DFT results

formula & space group & case & method & remark & result \\
\hline
TiMoN & R3m & constrained to the TiMoC lattice & PBE & - & density of states within about 0.2 eV of the Fermi energy 0.579 states/eV per atom; Fermi velocity averaged over the Fermi surface 3.407 10⁵ m/s; direction-averaged Drude plasma frequency 3.890 eV; bare in-plane plasma frequency ωp,ab 3.988 eV; ωp ∥ c 3.686 eV; direction-averaged ρλ 12.28 10⁻¹⁶ Ω m² \\
TiNb2TaC4 & P2/m & +2.4% strain applied along the [010] axis & r²SCAN & - & density of states within about 0.2 eV of the Fermi energy 0.341 states/eV per atom; strain energy per atom 9.769 meV/atom; σ (uniaxial, tension positive) 11.48 GPa \\
CrZrCN & R3m & (0001) in-plane biaxial strain of -0.5% & LDA & not the ground state & density of states within about 0.2 eV of the Fermi energy 0.654 states/eV per atom; Fermi velocity averaged over the Fermi surface 2.729 10⁵ m/s; spin polarization P close to the Fermi level 51.01 %; highest spin magnetic moment among all atomic sites 1.918 Bohr magnetons \\
TaMnB2 & Amm2 & constrained to the VMnB2 lattice & r²SCAN & - & density of states within about 0.2 eV of the Fermi energy 0.391 states/eV per atom; Fermi velocity averaged over the Fermi surface 3.774 10⁵ m/s; spin polarization P close to the Fermi level 33.47 %; highest spin magnetic moment among all atomic sites 1.748 Bohr magnetons \\
Sn5Si3 & P1 & (001) in-plane biaxial strain of -2.4% & revTPSS & - & density of states within about 0.2 eV of the Fermi energy 0.265 states/eV per atom; strain energy per atom 8.902 meV/atom; mean in-plane stress (negative in compression) -2.306 GPa \\
InP & P-6m2 & - & WC & - & density of states within about 0.2 eV of the Fermi energy 0.495 states/eV per atom; Fermi velocity averaged over the Fermi surface 8.498 10⁵ m/s \\
Sr2Zr2Se3Te3 & Amm2 & - & LDA (VWN) & - & density of states within about 0.2 eV of the Fermi energy 0.210 states/eV per atom \\
WZrS4 & P-6m2 & constrained to the WMoS4 lattice & PBE+D3(BJ) & doubtful & density of states within about 0.2 eV of the Fermi energy 0.188 states/eV per atom \\
W2CoNi & Pmmm & constrained to the W2PtNi lattice & RPBE & - & density of states within about 0.2 eV of the Fermi energy 0.884 states/eV per atom; Fermi velocity averaged over the Fermi surface 3.311 10⁵ m/s \\
Co3Pd & C2/m & no spin & PBEsol & - & density of states within about 0.2 eV of the Fermi energy 2.453 states/eV per atom; Fermi velocity averaged over the Fermi surface 1.991 10⁵ m/s; energy difference ΔE relative to the calculation started from ferromagnetic (FM) order 248.7 meV per Co atom \\
cubic perovskite YRh3B & - & +4.5% biaxial (110) strain at constant perpendicular cell length & PBEsol & - & density of states within about 0.2 eV of the Fermi energy 0.760 states/eV per atom; strain energy per atom 73.39 meV/atom; mean in-plane stress (negative in compression) 16.45 GPa \\
Ti3PtAl4 & Pm & - & PBEsol & - & density of states within about 0.2 eV of the Fermi energy 0.678 states/eV per atom \\
Cr3Si & Fm-3m & (110) in-plane biaxial strain of +1% & PBEsol & - & density of states within about 0.2 eV of the Fermi energy 0.846 states/eV per atom; Fermi velocity averaged over the Fermi surface 2.829 10⁵ m/s; spin polarization P close to the Fermi level -3.55 %; highest spin magnetic moment among all atomic sites 0.740 Bohr magnetons; strain energy per atom 2.261 meV/atom; mean in-plane stress (negative in compression) 3.855 GPa \\
Sn2PbSi & Pmm2 & (001) in-plane biaxial strain of -0.75% & PBEsol+D3(BJ) & doubtful & density of states within about 0.2 eV of the Fermi energy 0.134 states/eV per atom \\
NiCuAl2 & Imm2 & - & r²SCAN & - & density of states within about 0.2 eV of the Fermi energy 0.385 states/eV per atom; Fermi velocity averaged over the Fermi surface 6.655 10⁵ m/s \\
Ti2NF2Br & Pmmm & - & PBEsol & - & density of states within about 0.2 eV of the Fermi energy 0.386 states/eV per atom \\